Task: estimate the r2SCAN meta-GGA result for BaCa (Fd-3m) (remark: doubtful).
Answer: DOS within ~0.2 eV of EF 1.164 states/eV per atom and average Fermi velocity 2.314 10⁵ m/s

Task: estimate the BEEF-vdW result for MgAu2Al (P4/mmm).
Answer: DOS within ~0.2 eV of EF 0.270 states/eV per atom and average Fermi velocity 11.98 10⁵ m/s

Q: What does r2SCAN+rVV10 give for Y3RuNi2 (P4/mmm) (on the lattice of Y3RuAu2)?
A: The DOS within ~0.2 eV of EF is 0.584 states/eV per atom.

Q: What does r2SCAN+SOC give for ZrGa2 (P6/mmm) (sheared by +3% between the [0001] and [11-20] axes)?
A: The DOS within ~0.2 eV of EF is 0.168 states/eV per atom, the E(ε) − E(0) is 4.184 meV per atom and the shear stress τ is 2.519 GPa.